Calculated properties

According to rev-vdW-DF2, MnFe3Se4F4 (space group P3m1) has a net moment of 0.97 μB/atom.

According to r2SCAN, the orthorhombic GdCrO3 (100) surface (11.0-Å-thick slab) (remark: not the ground state) has a net moment of 2.00 μB/atom.

According to HSE06, Fe5Ni6Ga (space group C2/m) has a net moment of 1.61 μB/atom.

According to HSE03, BaMnFeAs2 (space group I-4m2) has a net moment of 1.40 μB/atom.

According to PBEsol, the (100) surface of SmScSi (space group I4/mmm) (4.2 Å film) has a net moment of 2.17 μB/atom.

At the PBEsol level, RbCo3O6 (space group C2/m) shows a net moment of 0.20 μB/atom.

According to EV93, the (100) surface of CsCuF3 (space group P4/mbm) (12.9 Å film) has a net moment of 0.12 μB/atom.

According to PBEsol, a (100) film of Sr2CoPtO6 (about 8 Å thick, with S for the outermost O) has a net moment of 0.36 μB/atom.

At the MVS level, the β-Co (111) surface (6.0-Å-thick slab) shows a net moment of 1.86 μB/atom.

According to OFR2, Mn7P4 (space group P-6m2) has a net moment of 1.46 μB/atom.

At the r2SCAN level, the Fe4Pt2Pd2Ni (100) surface (space group C2/m) (5.4-Å-thick slab) shows a net moment of 1.69 μB/atom.

At the LDA level, the (100) surface of Np2Pt2In (space group P4/mbm) (7.6 Å film) (remark: not the ground state) shows a net moment of 1.59 μB/atom.

At the HSE06 level, a (001) film of Y2O3 (about 13 Å thick, with Gd for the outermost Y) shows a net moment of 0.70 μB/atom.

According to r2SCAN, FeAl (space group Imma) has a net moment of 1.09 μB/atom.

At the BEEF-vdW level, the (001) face of westerveldite (FeAs) (5.9-Å-thick slab) (remark: not the ground state) shows a net moment of 0.81 μB/atom.

According to PBEsol, the NpAs2 (100) surface (space group P4/nmm) (5.9-Å-thick slab) has a net moment of 0.97 μB/atom.